Relaxed structures from a DFT study of an N vacancy near the interface of pseudomorphic Al0.25Ga0.75N on GaN(0001)

They can include metastable forms and reference structures, such as a clean host or a free molecule. Learned potentials proposed many of the starting structures, and made any amorphous part.

A reaction's end (Al20Ga140H2N159, charge +1), relaxed in r2SCAN under constraints:
321
Lattice="12.7344 0 0 0 11.0283 0 0 0 25.7721" pbc="T T T"
N -0.001 1.839 0.716
N 3.182 1.837 0.669
N 6.366 1.839 0.716
N 9.55 1.837 0.669
N 1.589 4.593 0.716
N 4.776 4.593 0.716
N 7.957 4.593 0.717
N 11.144 4.593 0.715
N 3.182 7.352 0.716
N 6.366 7.35 0.672
N 9.551 7.352 0.716
N 12.733 7.351 0.669
N 1.592 10.107 0.715
N 4.773 10.107 0.715
N 7.96 10.107 0.714
N 11.14 10.107 0.716
Ga 1.596 0.92 1.341
Ga 4.769 0.92 1.34
Ga 7.963 0.92 1.34
Ga 11.136 0.92 1.341
Ga 3.182 3.669 1.341
Ga 9.55 3.669 1.341
Ga 1.585 6.434 1.341
Ga 4.779 6.434 1.341
Ga 7.953 6.434 1.341
Ga 11.147 6.434 1.341
Ga 6.366 9.183 1.34
Ga 12.733 9.182 1.341
Ga -0.001 3.675 1.353
Ga 6.366 3.675 1.353
Ga 3.182 9.188 1.352
Ga 9.55 9.188 1.352
N 1.592 0.915 3.296
N 4.772 0.915 3.295
N 7.96 0.915 3.295
N 11.139 0.915 3.296
N -0.001 3.671 3.304
N 3.181 3.669 3.296
N 6.366 3.672 3.305
N 9.55 3.669 3.296
N 1.588 6.428 3.297
N 4.775 6.429 3.298
N 7.957 6.429 3.298
N 11.144 6.428 3.297
N 3.182 9.184 3.303
N 6.366 9.183 3.295
N 9.549 9.184 3.303
N 12.733 9.18 3.297
Ga -0.001 1.831 3.93
Ga 3.183 1.834 3.934
Ga 6.366 1.832 3.929
Ga 9.549 1.834 3.934
Ga 1.591 4.59 3.933
Ga 4.772 4.59 3.933
Ga 7.96 4.59 3.933
Ga 11.14 4.59 3.933
Ga 3.181 7.344 3.933
Ga 6.366 7.347 3.933
Ga 9.551 7.344 3.933
Ga 12.733 7.344 3.938
Ga 1.59 10.103 3.929
Ga 4.775 10.104 3.929
Ga 7.957 10.104 3.929
Ga 11.142 10.103 3.929
N -0.001 1.828 5.888
N 3.183 1.832 5.89
N 6.366 1.829 5.887
N 9.549 1.832 5.89
N 1.59 4.585 5.891
N 4.772 4.586 5.892
N 7.96 4.586 5.892
N 11.142 4.585 5.891
N 3.18 7.34 5.892
N 6.366 7.344 5.889
N 9.553 7.34 5.892
N 12.733 7.338 5.897
N 1.59 10.098 5.886
N 4.775 10.101 5.886
N 7.958 10.101 5.886
N 11.142 10.098 5.886
Ga 1.592 0.907 6.514
Ga 4.775 0.91 6.517
Ga 7.957 0.91 6.517
Ga 11.14 0.907 6.514
Ga -0.001 3.666 6.521
Ga 3.179 3.669 6.526
Ga 6.366 3.667 6.519
Ga 9.553 3.669 6.526
Ga 1.59 6.419 6.53
Ga 4.774 6.424 6.519
Ga 7.958 6.424 6.519
Ga 11.141 6.419 6.53
Ga 3.183 9.18 6.517
Ga 6.366 9.182 6.517
Ga 9.549 9.18 6.517
Ga 12.733 9.179 6.518
N 1.596 0.901 8.47
N 4.775 0.908 8.475
N 7.957 0.908 8.475
N 11.136 0.901 8.47
N -0.001 3.656 8.483
N 3.175 3.668 8.491
N 6.366 3.666 8.481
N 9.557 3.668 8.491
N 1.589 6.41 8.496
N 4.776 6.423 8.478
N 7.957 6.423 8.478
N 11.143 6.41 8.496
N 3.184 9.175 8.477
N 6.366 9.18 8.475
N 9.547 9.175 8.477
N 12.733 9.173 8.477
Ga -0.001 1.812 9.091
Ga 3.184 1.825 9.101
Ga 6.366 1.825 9.104
Ga 9.548 1.825 9.101
Ga 1.575 4.57 9.136
Ga 4.772 4.587 9.106
Ga 7.96 4.587 9.106
Ga 11.156 4.57 9.136
Ga 3.184 7.337 9.107
Ga 6.366 7.344 9.105
Ga 9.548 7.337 9.107
Ga 12.733 7.338 9.112
Ga 1.591 10.093 9.101
Ga 4.776 10.099 9.105
Ga 7.956 10.099 9.105
Ga 11.141 10.093 9.101
N -0.001 1.769 11.035
N 3.186 1.828 11.061
N 6.366 1.827 11.065
N 9.546 1.828 11.061
N 1.561 4.557 11.123
N 4.771 4.59 11.07
N 7.961 4.59 11.07
N 11.171 4.557 11.123
N 3.184 7.333 11.069
N 6.366 7.346 11.065
N 9.548 7.333 11.069
N 12.733 7.335 11.077
N 1.592 10.084 11.06
N 4.778 10.103 11.065
N 7.955 10.103 11.065
N 11.14 10.084 11.06
Ga 1.604 0.889 11.683
Ga 4.776 0.912 11.7
Ga 7.956 0.911 11.7
Ga 11.128 0.889 11.683
Ga 3.183 3.661 11.685
Ga 6.366 3.665 11.677
Ga 9.549 3.661 11.685
Ga 1.592 6.417 11.691
Ga 4.779 6.428 11.7
Ga 7.953 6.428 11.7
Ga 11.141 6.417 11.691
Ga 3.187 9.18 11.683
Ga 6.366 9.184 11.701
Ga 9.545 9.18 11.683
Ga 12.733 9.178 11.697
Ga -0.001 3.55 11.812
N 1.636 0.929 13.645
N 11.096 0.929 13.645
N 6.366 3.669 13.631
N 3.192 9.219 13.635
N 9.54 9.219 13.635
N 4.747 0.948 13.664
N 7.985 0.948 13.664
N 3.218 3.638 13.662
N 9.514 3.638 13.662
N 1.598 6.5 13.664
N 4.811 6.457 13.669
N 7.921 6.457 13.669
N 11.133 6.5 13.664
N 6.366 9.164 13.666
N 12.733 9.159 13.662
Ga -0.001 1.893 14.137
H -0.001 4.356 14.058
Al 3.183 1.827 14.272
Ga 6.366 1.836 14.288
Al 9.549 1.827 14.272
Ga 4.827 4.607 14.291
Ga 7.905 4.607 14.291
Ga 3.226 7.417 14.288
Al 6.366 7.369 14.274
Ga 9.506 7.417 14.288
Al 12.733 7.377 14.279
Ga 1.588 10.117 14.28
Ga 4.782 10.128 14.283
Ga 7.949 10.128 14.283
Ga 11.144 10.117 14.28
Ga 1.912 4.771 14.396
Ga 10.821 4.771 14.396
H -0.001 5.051 14.499
N 3.187 1.849 16.161
N 9.545 1.849 16.161
N -0.001 1.92 16.153
N 6.366 1.885 16.242
N 4.81 4.588 16.243
N 7.922 4.588 16.243
N 3.187 7.406 16.242
N 6.366 7.362 16.166
N 9.545 7.406 16.242
N 12.733 7.359 16.168
N 1.62 10.106 16.234
N 4.745 10.102 16.238
N 7.987 10.103 16.238
N 11.112 10.106 16.234
N 1.594 4.596 16.262
N 11.137 4.596 16.262
Ga 1.585 0.947 16.818
Ga 11.147 0.947 16.818
Al -0.001 3.686 16.827
Al 3.183 9.213 16.849
Al 9.548 9.213 16.849
Ga 12.733 9.205 16.85
Ga 4.771 0.928 16.853
Ga 7.961 0.928 16.853
Ga 3.213 3.656 16.884
Al 6.366 3.681 16.857
Ga 9.519 3.656 16.884
Ga 1.589 6.479 16.88
Ga 4.785 6.451 16.859
Ga 7.947 6.451 16.859
Ga 11.142 6.479 16.88
Ga 6.366 9.194 16.853
N -0.001 3.691 18.712
N 6.366 3.685 18.74
N 3.181 9.202 18.734
N 9.55 9.202 18.734
N 4.741 0.947 18.804
N 7.991 0.947 18.804
N 1.617 0.954 18.779
N 11.114 0.954 18.779
N 3.186 3.645 18.818
N 9.545 3.645 18.818
N 1.558 6.465 18.814
N 4.807 6.462 18.808
N 7.925 6.46 18.808
N 11.174 6.465 18.814
N 6.366 9.16 18.804
N 12.733 9.162 18.8
Al 3.18 1.84 19.413
Al 9.552 1.84 19.413
Ga -0.001 1.857 19.407
Ga 6.366 1.851 19.419
Ga 1.584 4.6 19.417
Ga 4.784 4.603 19.427
Ga 7.948 4.603 19.427
Ga 11.148 4.6 19.417
Ga 3.187 7.374 19.423
Al 6.366 7.363 19.417
Ga 9.545 7.374 19.423
Al 12.733 7.368 19.423
Ga 1.595 10.122 19.408
Ga 4.769 10.115 19.417
Ga 7.963 10.115 19.417
Ga 11.137 10.122 19.408
N 3.181 1.842 21.297
N 9.552 1.842 21.297
N 6.366 7.358 21.301
N 12.733 7.36 21.303
N -0.001 1.885 21.36
N 6.366 1.882 21.37
N 1.556 4.582 21.366
N 4.807 4.582 21.375
N 7.925 4.582 21.375
N 11.176 4.582 21.366
N 3.183 7.397 21.372
N 9.55 7.397 21.372
N 1.623 10.099 21.362
N 4.742 10.095 21.369
N 7.99 10.096 21.369
N 11.109 10.099 21.362
Ga 1.595 0.929 21.977
Ga 4.767 0.928 21.979
Ga 7.965 0.928 21.979
Ga 11.137 0.929 21.977
Al -0.001 3.681 21.979
Ga 3.181 3.672 21.978
Al 6.366 3.68 21.983
Ga 9.551 3.672 21.978
Ga 1.584 6.443 21.98
Ga 4.781 6.444 21.983
Ga 7.951 6.444 21.983
Ga 11.148 6.443 21.98
Al 3.181 9.198 21.978
Ga 6.366 9.188 21.98
Al 9.551 9.198 21.978
Ga 12.733 9.192 21.977
N 1.624 0.942 23.929
N 4.739 0.942 23.931
N 7.993 0.942 23.931
N 11.108 0.942 23.929
N 3.181 3.638 23.93
N 9.55 3.638 23.93
N -0.001 3.678 23.867
N 6.366 3.678 23.871
N 1.556 6.455 23.931
N 4.809 6.457 23.934
N 7.923 6.456 23.934
N 11.176 6.456 23.931
N 3.181 9.193 23.867
N 6.366 9.152 23.932
N 9.55 9.193 23.867
N 12.733 9.153 23.929
Ga -0.001 1.845 24.538
Al 3.182 1.84 24.545
Ga 6.366 1.844 24.538
Al 9.55 1.84 24.545
Ga 1.587 4.595 24.538
Ga 4.778 4.595 24.538
Ga 7.954 4.595 24.538
Ga 11.146 4.595 24.538
Ga 3.182 7.36 24.538
Al 6.366 7.354 24.548
Ga 9.55 7.36 24.538
Al 12.733 7.354 24.544
Ga 1.594 10.11 24.537
Ga 4.77 10.109 24.537
Ga 7.962 10.109 24.537
Ga 11.138 10.11 24.537

A reaction's end (Al20Ga140H2N159, charge +1), relaxed in r2SCAN:
321
Lattice="12.7344 0 0 0 11.0283 0 0 0 25.7721" pbc="T T T"
N -0.001 1.838 0.716
N 3.183 1.836 0.67
N 6.366 1.838 0.715
N 9.549 1.836 0.67
N 1.589 4.592 0.716
N 4.776 4.592 0.715
N 7.956 4.592 0.716
N 11.143 4.592 0.715
N 12.733 7.349 0.67
N 3.183 7.352 0.716
N 6.366 7.35 0.671
N 9.55 7.352 0.716
N 1.593 10.106 0.715
N 4.773 10.106 0.715
N 7.96 10.106 0.714
N 11.139 10.106 0.716
Ga 1.596 0.92 1.338
Ga 4.77 0.919 1.338
Ga 7.962 0.919 1.338
Ga 11.136 0.92 1.338
Ga 3.183 3.668 1.339
Ga 9.549 3.668 1.339
Ga 1.585 6.434 1.339
Ga 4.779 6.434 1.339
Ga 7.953 6.434 1.339
Ga 11.146 6.434 1.339
Ga 3.184 9.187 1.349
Ga 6.366 9.182 1.339
Ga 9.549 9.187 1.349
Ga 12.733 9.181 1.337
Ga -0.001 3.674 1.351
Ga 6.366 3.674 1.351
N 1.593 0.913 3.295
N 4.774 0.913 3.294
N 7.958 0.913 3.294
N 11.138 0.913 3.295
N -0.001 3.669 3.304
N 3.182 3.668 3.295
N 6.366 3.669 3.303
N 9.549 3.668 3.295
N 1.589 6.427 3.296
N 4.777 6.427 3.296
N 7.955 6.427 3.296
N 11.143 6.427 3.296
N 3.184 9.181 3.301
N 6.366 9.181 3.295
N 9.547 9.181 3.301
N 12.733 9.178 3.293
Ga -0.001 1.829 3.926
Ga 3.185 1.832 3.928
Ga 6.366 1.83 3.929
Ga 9.547 1.832 3.928
Ga 1.592 4.588 3.929
Ga 4.774 4.589 3.93
Ga 7.958 4.589 3.93
Ga 11.14 4.588 3.929
Ga 3.183 7.343 3.929
Ga 6.366 7.345 3.933
Ga 9.549 7.343 3.929
Ga 12.733 7.343 3.932
Ga 1.591 10.099 3.923
Ga 4.776 10.103 3.928
Ga 7.956 10.103 3.928
Ga 11.141 10.099 3.923
N -0.001 1.823 5.887
N 3.187 1.829 5.884
N 6.366 1.828 5.888
N 9.545 1.829 5.884
N 1.591 4.583 5.89
N 4.774 4.584 5.889
N 7.957 4.584 5.889
N 11.141 4.583 5.89
N 3.184 7.337 5.888
N 6.366 7.341 5.89
N 9.55 7.337 5.888
N 12.733 7.337 5.89
N 1.592 10.091 5.879
N 4.776 10.099 5.886
N 7.957 10.099 5.886
N 11.14 10.091 5.879
Ga 1.599 0.9 6.498
Ga 4.776 0.908 6.517
Ga 7.956 0.908 6.517
Ga 11.133 0.9 6.498
Ga -0.001 3.663 6.512
Ga 3.184 3.665 6.518
Ga 6.366 3.665 6.521
Ga 9.548 3.665 6.518
Ga 1.592 6.421 6.519
Ga 4.776 6.421 6.521
Ga 7.957 6.421 6.521
Ga 11.14 6.421 6.519
Ga 3.185 9.176 6.514
Ga 6.366 9.18 6.518
Ga 9.547 9.176 6.514
Ga 12.733 9.177 6.511
N 1.609 0.889 8.452
N 4.776 0.907 8.476
N 7.956 0.907 8.476
N 11.123 0.889 8.452
N -0.001 3.651 8.485
N 3.182 3.663 8.482
N 6.366 3.664 8.485
N 9.55 3.663 8.482
N 1.591 6.415 8.483
N 4.776 6.417 8.48
N 7.956 6.417 8.48
N 11.141 6.415 8.483
N 3.188 9.17 8.475
N 6.366 9.177 8.477
N 9.543 9.17 8.475
N 12.733 9.172 8.471
Ga -0.001 1.778 9.036
Ga 3.185 1.823 9.101
Ga 6.366 1.824 9.11
Ga 9.547 1.823 9.101
Ga 1.593 4.58 9.1
Ga 4.774 4.583 9.115
Ga 7.958 4.583 9.115
Ga 11.139 4.58 9.1
Ga 3.187 7.335 9.108
Ga 6.366 7.341 9.109
Ga 9.545 7.335 9.108
Ga 12.733 7.338 9.107
Ga 1.595 10.084 9.097
Ga 4.777 10.098 9.107
Ga 7.955 10.098 9.107
Ga 11.137 10.084 9.097
N -0.001 1.729 10.973
N 3.18 1.83 11.064
N 6.366 1.828 11.07
N 9.552 1.83 11.064
N 1.571 4.569 11.096
N 4.764 4.583 11.081
N 7.968 4.583 11.081
N 11.161 4.569 11.096
N 3.183 7.328 11.068
N 6.366 7.343 11.068
N 9.55 7.328 11.068
N 12.733 7.336 11.066
N 1.595 10.076 11.056
N 4.778 10.103 11.067
N 7.955 10.103 11.067
N 11.137 10.076 11.056
Ga -0.001 3.556 11.521
Ga 1.605 0.879 11.674
Ga 4.774 0.913 11.705
Ga 7.958 0.913 11.705
Ga 11.127 0.879 11.674
Ga 3.176 3.662 11.712
Ga 6.366 3.666 11.694
Ga 9.557 3.662 11.712
Ga 1.586 6.429 11.707
Ga 4.778 6.425 11.708
Ga 7.954 6.425 11.708
Ga 11.146 6.429 11.707
Ga 3.191 9.173 11.688
Ga 6.366 9.183 11.706
Ga 9.541 9.173 11.688
Ga 12.733 9.175 11.698
H -0.001 2.966 13.138
N 1.648 0.898 13.644
N 11.084 0.898 13.644
N 6.366 3.683 13.646
N 3.203 9.204 13.637
N 9.529 9.204 13.637
N 4.74 0.96 13.667
N 7.992 0.96 13.667
N 3.122 3.662 13.683
N 9.61 3.662 13.684
N 1.583 6.522 13.667
N 4.809 6.453 13.672
N 7.923 6.453 13.672
N 11.149 6.522 13.667
N 6.366 9.165 13.669
N 12.733 9.167 13.663
Ga -0.001 1.674 14.242
H -0.001 4.49 14.183
Al 3.174 1.845 14.278
Ga 6.366 1.847 14.291
Al 9.558 1.845 14.278
Ga 4.778 4.605 14.294
Ga 7.954 4.605 14.294
Ga 3.216 7.391 14.294
Al 6.366 7.362 14.277
Ga 9.516 7.391 14.294
Al 12.733 7.383 14.282
Ga 1.607 10.083 14.286
Ga 4.782 10.131 14.287
Ga 7.95 10.131 14.287
Ga 11.124 10.083 14.286
Ga 1.675 4.748 14.387
Ga 11.058 4.748 14.387
N -0.001 1.918 16.168
N 3.183 1.855 16.166
N 6.366 1.887 16.244
N 9.549 1.855 16.166
N 4.806 4.589 16.244
N 7.926 4.589 16.244
N 3.187 7.409 16.248
N 6.366 7.364 16.169
N 9.545 7.409 16.248
N 12.733 7.367 16.174
N 1.621 10.107 16.239
N 4.745 10.107 16.241
N 7.987 10.108 16.241
N 11.111 10.107 16.239
N 1.585 4.61 16.297
N 11.147 4.61 16.297
Ga 1.601 0.942 16.841
Ga 11.131 0.942 16.841
Al -0.001 3.707 16.843
Ga 4.771 0.934 16.854
Ga 7.961 0.934 16.854
Ga 3.201 3.675 16.877
Al 6.366 3.687 16.852
Ga 9.531 3.675 16.877
Ga 1.59 6.481 16.887
Ga 4.783 6.451 16.86
Ga 7.949 6.451 16.86
Ga 11.142 6.481 16.887
Al 3.187 9.211 16.853
Ga 6.366 9.196 16.853
Al 9.544 9.211 16.853
Ga 12.733 9.203 16.857
N -0.001 3.686 18.728
N 6.366 3.688 18.738
N 3.182 9.205 18.739
N 9.549 9.205 18.739
N 4.74 0.95 18.805
N 7.992 0.95 18.805
N 1.618 0.955 18.79
N 11.114 0.955 18.791
N 3.186 3.648 18.819
N 9.546 3.648 18.819
N 1.558 6.471 18.825
N 4.807 6.464 18.809
N 7.925 6.463 18.809
N 11.175 6.471 18.825
N 6.366 9.163 18.805
N 12.733 9.166 18.807
Al 3.182 1.847 19.417
Al 9.55 1.847 19.417
Ga -0.001 1.859 19.419
Ga 6.366 1.856 19.418
Ga 1.585 4.603 19.419
Ga 4.784 4.604 19.425
Ga 7.948 4.604 19.425
Ga 11.147 4.603 19.419
Ga 3.187 7.375 19.427
Al 6.366 7.364 19.417
Ga 9.545 7.375 19.427
Al 12.733 7.371 19.43
Ga 1.596 10.121 19.415
Ga 4.77 10.118 19.419
Ga 7.962 10.118 19.419
Ga 11.136 10.121 19.415
N 3.181 1.843 21.3
N 9.552 1.843 21.3
N 6.366 7.36 21.302
N 12.733 7.363 21.31
N -0.001 1.884 21.368
N 6.366 1.884 21.37
N 1.557 4.584 21.37
N 4.808 4.584 21.375
N 7.924 4.584 21.375
N 11.176 4.584 21.37
N 3.184 7.399 21.376
N 9.549 7.399 21.376
N 1.623 10.1 21.368
N 4.742 10.098 21.371
N 7.99 10.098 21.371
N 11.108 10.1 21.368
Ga 1.597 0.93 21.981
Ga 4.768 0.93 21.979
Ga 7.964 0.93 21.979
Ga 11.135 0.93 21.981
Al -0.001 3.684 21.981
Ga 3.182 3.675 21.979
Al 6.366 3.682 21.982
Ga 9.55 3.675 21.979
Ga 1.585 6.445 21.982
Ga 4.782 6.445 21.983
Ga 7.95 6.445 21.983
Ga 11.148 6.445 21.982
Al 3.183 9.199 21.98
Ga 6.366 9.19 21.98
Al 9.549 9.199 21.98
Ga 12.733 9.194 21.982
N 1.625 0.943 23.933
N 4.739 0.942 23.932
N 7.993 0.942 23.932
N 11.107 0.943 23.933
N 3.182 3.639 23.932
N 9.549 3.639 23.932
N -0.001 3.679 23.87
N 6.366 3.679 23.871
N 1.556 6.455 23.933
N 4.809 6.457 23.934
N 7.923 6.456 23.934
N 11.175 6.456 23.933
N 3.181 9.194 23.869
N 6.366 9.153 23.932
N 9.55 9.194 23.869
N 12.733 9.154 23.933
Ga -0.001 1.846 24.538
Al 3.183 1.841 24.545
Ga 6.366 1.845 24.537
Al 9.549 1.841 24.545
Ga 1.587 4.595 24.537
Ga 4.778 4.595 24.537
Ga 7.954 4.595 24.537
Ga 11.145 4.595 24.537
Ga 3.183 7.36 24.537
Al 6.366 7.355 24.547
Ga 9.549 7.36 24.537
Al 12.733 7.354 24.544
Ga 1.595 10.11 24.538
Ga 4.771 10.11 24.536
Ga 7.962 10.11 24.536
Ga 11.137 10.11 24.538

A reaction's end (Al20Ga140H2N159, charge +1), relaxed in r2SCAN:
321
Lattice="12.7344 0 0 0 11.0283 0 0 0 25.7721" pbc="T T T"
N 0 1.841 0.718
N 3.184 1.839 0.672
N 6.367 1.841 0.715
N 9.55 1.839 0.672
N 1.59 4.594 0.717
N 4.777 4.595 0.716
N 7.957 4.595 0.716
N 11.144 4.595 0.718
N 0 7.352 0.672
N 3.184 7.354 0.716
N 6.367 7.354 0.669
N 9.55 7.355 0.716
N 1.594 10.109 0.716
N 4.774 10.109 0.715
N 7.959 10.109 0.715
N 11.14 10.109 0.716
Ga 1.597 0.923 1.337
Ga 4.771 0.922 1.336
Ga 7.963 0.922 1.336
Ga 11.137 0.923 1.337
Ga 3.184 3.671 1.337
Ga 6.367 3.676 1.348
Ga 9.55 3.671 1.337
Ga 1.587 6.436 1.337
Ga 4.781 6.437 1.337
Ga 7.952 6.437 1.336
Ga 11.147 6.437 1.337
Ga 0 9.185 1.334
Ga 3.185 9.191 1.347
Ga 6.367 9.185 1.338
Ga 9.549 9.191 1.347
Ga 0 3.677 1.35
N 1.594 0.921 3.296
N 4.776 0.92 3.293
N 7.959 0.92 3.293
N 11.141 0.921 3.296
N 0 3.677 3.306
N 3.184 3.676 3.295
N 6.367 3.676 3.3
N 9.55 3.676 3.296
N 1.592 6.434 3.295
N 4.779 6.435 3.293
N 7.955 6.436 3.292
N 11.143 6.435 3.296
N 0 9.19 3.29
N 3.186 9.191 3.3
N 6.367 9.189 3.295
N 9.549 9.192 3.3
Ga 0.001 1.837 3.926
Ga 3.188 1.838 3.924
Ga 6.368 1.838 3.927
Ga 9.548 1.838 3.924
Ga 1.594 4.596 3.926
Ga 4.777 4.598 3.924
Ga 7.957 4.598 3.923
Ga 11.141 4.597 3.926
Ga 0.001 7.355 3.923
Ga 3.187 7.353 3.924
Ga 6.367 7.354 3.932
Ga 9.547 7.354 3.922
Ga 1.593 10.107 3.921
Ga 4.778 10.11 3.927
Ga 7.957 10.111 3.927
Ga 11.143 10.108 3.922
N 0.002 1.837 5.891
N 3.191 1.838 5.88
N 6.369 1.84 5.886
N 9.547 1.837 5.88
N 1.594 4.596 5.891
N 4.779 4.598 5.883
N 7.955 4.599 5.881
N 11.142 4.598 5.892
N 0.003 7.358 5.879
N 3.188 7.353 5.882
N 6.367 7.354 5.889
N 9.545 7.356 5.879
N 1.595 10.104 5.878
N 4.778 10.11 5.886
N 7.958 10.112 5.886
N 11.143 10.106 5.88
Ga 1.605 0.912 6.496
Ga 4.781 0.918 6.517
Ga 7.957 0.919 6.519
Ga 11.134 0.913 6.499
Ga 0.001 3.677 6.509
Ga 3.193 3.674 6.503
Ga 6.367 3.677 6.517
Ga 9.54 3.674 6.5
Ga 1.595 6.443 6.503
Ga 4.777 6.434 6.519
Ga 7.957 6.435 6.516
Ga 11.14 6.448 6.496
Ga 0.002 9.194 6.512
Ga 3.188 9.19 6.516
Ga 6.368 9.192 6.52
Ga 9.548 9.192 6.515
N 1.615 0.904 8.451
N 4.782 0.919 8.476
N 7.961 0.922 8.479
N 11.131 0.909 8.458
N -0.001 3.677 8.502
N 3.197 3.671 8.464
N 6.366 3.676 8.479
N 9.533 3.673 8.459
N 1.594 6.448 8.463
N 4.775 6.432 8.479
N 7.958 6.435 8.477
N 11.139 6.461 8.451
N 0.003 9.195 8.473
N 3.19 9.188 8.478
N 6.369 9.192 8.479
N 9.547 9.195 8.477
Ga 0.01 1.785 9.029
Ga 1.63 4.617 9.047
Ga 11.099 4.63 9.028
Ga 3.193 1.835 9.102
Ga 6.37 1.838 9.113
Ga 9.551 1.84 9.105
Ga 4.78 4.597 9.114
Ga 7.951 4.599 9.108
Ga 0.001 7.359 9.1
Ga 3.19 7.355 9.113
Ga 6.366 7.355 9.11
Ga 9.543 7.361 9.107
Ga 1.6 10.102 9.107
Ga 4.78 10.11 9.112
Ga 7.956 10.114 9.113
Ga 11.141 10.104 9.105
N 0.024 1.792 10.997
N 1.611 4.606 11.044
N 11.112 4.639 10.996
N 3.189 1.838 11.06
N 6.373 1.838 11.073
N 9.566 1.848 11.069
N 4.766 4.594 11.074
N 7.956 4.602 11.072
N 3.177 7.342 11.073
N 0.001 7.354 11.059
N 6.363 7.354 11.067
N 9.547 7.356 11.07
N 1.595 10.106 11.068
N 4.778 10.109 11.072
N 7.959 10.117 11.073
N 11.149 10.109 11.069
Ga 12.726 3.673 11.232
Ga 1.612 0.912 11.695
Ga 4.781 0.917 11.71
Ga 7.966 0.925 11.711
Ga 11.152 0.908 11.701
Ga 3.186 3.664 11.72
Ga 6.362 3.677 11.702
Ga 9.54 3.692 11.701
Ga 1.583 6.439 11.72
Ga 4.775 6.433 11.712
Ga 7.952 6.441 11.71
Ga 11.143 6.452 11.695
Ga 0.005 9.189 11.708
Ga 3.188 9.184 11.699
Ga 6.368 9.191 11.711
Ga 9.549 9.196 11.698
H 11.416 2.921 12.577
H 11.962 3.234 13.029
N 6.359 3.679 13.65
N 3.18 9.175 13.648
N 9.558 9.2 13.647
N 1.629 0.937 13.663
N 4.746 0.936 13.67
N 8.007 0.949 13.672
N 11.152 0.95 13.686
N 3.144 3.639 13.673
N 9.572 3.669 13.686
N 1.539 6.411 13.674
N 4.801 6.448 13.671
N 7.925 6.457 13.671
N 11.175 6.454 13.663
N 0.003 9.149 13.67
N 6.37 9.158 13.671
Al 3.191 1.84 14.282
Ga 6.37 1.839 14.292
Al 9.564 1.847 14.29
Ga 1.466 4.518 14.3
Ga 4.75 4.596 14.293
Ga 7.943 4.606 14.3
Al 0.005 7.349 14.283
Ga 3.171 7.326 14.293
Al 6.36 7.355 14.279
Ga 9.536 7.367 14.295
Ga 1.598 10.09 14.294
Ga 4.774 10.104 14.291
Ga 7.959 10.117 14.292
Ga 11.151 10.103 14.301
Ga 0.051 1.781 14.386
Ga 11.104 4.669 14.388
N 3.182 1.835 16.172
N 9.554 1.841 16.177
N 6.367 1.873 16.244
N 4.799 4.575 16.244
N 7.923 4.578 16.25
N 3.177 7.383 16.244
N 6.364 7.351 16.17
N 9.549 7.389 16.246
N 12.731 7.352 16.173
N 1.622 10.091 16.246
N 4.742 10.089 16.244
N 7.989 10.093 16.244
N 0.004 1.865 16.297
N 1.553 4.572 16.265
N 11.165 4.585 16.296
N 11.112 10.091 16.251
Ga 1.62 0.91 16.884
Ga 4.771 0.92 16.856
Ga 7.961 0.922 16.858
Ga 11.122 0.913 16.88
Al 0.003 3.679 16.879
Ga 3.18 3.668 16.858
Al 6.359 3.675 16.851
Ga 9.53 3.662 16.879
Ga 1.584 6.433 16.859
Ga 4.778 6.435 16.855
Ga 7.947 6.439 16.86
Ga 11.147 6.462 16.885
Ga 0.001 9.183 16.863
Al 3.185 9.184 16.85
Ga 6.365 9.182 16.855
Al 9.546 9.192 16.854
N 6.364 3.676 18.739
N 3.182 9.188 18.738
N 9.549 9.19 18.741
N 1.627 0.935 18.824
N 4.741 0.937 18.808
N 7.991 0.939 18.809
N 11.106 0.936 18.822
N 3.181 3.636 18.811
N 9.546 3.637 18.822
N 12.729 3.674 18.758
N 1.556 6.452 18.812
N 4.806 6.452 18.808
N 7.924 6.452 18.81
N 11.173 6.456 18.825
N -0.001 9.152 18.813
N 6.366 9.152 18.807
Ga -0.001 1.842 19.43
Al 3.187 1.839 19.424
Ga 6.365 1.845 19.419
Al 9.546 1.836 19.427
Ga 1.586 4.592 19.425
Ga 4.779 4.592 19.419
Ga 7.946 4.593 19.424
Ga 11.144 4.592 19.43
Al 0.002 7.353 19.426
Ga 3.183 7.358 19.419
Al 6.364 7.353 19.416
Ga 9.544 7.362 19.427
Ga 1.599 10.101 19.427
Ga 4.768 10.105 19.418
Ga 7.962 10.106 19.42
Ga 11.134 10.102 19.427
N 3.184 1.838 21.307
N 9.549 1.838 21.31
N 0 7.353 21.309
N 6.366 7.352 21.302
N -0.001 1.875 21.38
N 6.366 1.876 21.372
N 1.558 4.576 21.377
N 4.807 4.576 21.373
N 7.923 4.577 21.376
N 11.173 4.577 21.38
N 3.183 7.39 21.373
N 9.548 7.391 21.378
N 1.624 10.089 21.378
N 4.741 10.09 21.371
N 7.991 10.091 21.373
N 11.109 10.089 21.378
Ga 1.599 0.922 21.983
Ga 4.769 0.922 21.981
Ga 7.963 0.922 21.982
Ga 11.134 0.922 21.985
Al -0.001 3.676 21.984
Ga 3.183 3.669 21.982
Al 6.365 3.676 21.981
Ga 9.548 3.669 21.984
Ga 1.585 6.437 21.983
Ga 4.781 6.437 21.979
Ga 7.949 6.438 21.982
Ga 11.148 6.438 21.984
Ga -0.001 9.182 21.985
Al 3.184 9.189 21.981
Ga 6.365 9.182 21.979
Al 9.548 9.191 21.983
N 1.626 0.94 23.936
N 4.74 0.939 23.934
N 7.993 0.939 23.935
N 11.107 0.939 23.937
N 3.183 3.636 23.935
N 9.549 3.636 23.936
N -0.001 3.676 23.873
N 6.366 3.676 23.871
N 1.557 6.453 23.936
N 4.809 6.454 23.933
N 7.923 6.454 23.935
N 11.176 6.454 23.936
N -0.001 9.15 23.937
N 3.183 9.19 23.871
N 6.366 9.15 23.932
N 9.549 9.191 23.872
Ga 0 1.843 24.538
Al 3.184 1.838 24.546
Ga 6.366 1.843 24.536
Al 9.55 1.838 24.546
Ga 1.587 4.593 24.537
Ga 4.779 4.594 24.536
Ga 7.953 4.593 24.537
Ga 11.145 4.593 24.538
Al 0 7.352 24.546
Ga 3.184 7.357 24.536
Al 6.366 7.353 24.544
Ga 9.549 7.357 24.537
Ga 1.596 10.107 24.537
Ga 4.772 10.107 24.535
Ga 7.961 10.107 24.536
Ga 11.137 10.107 24.537
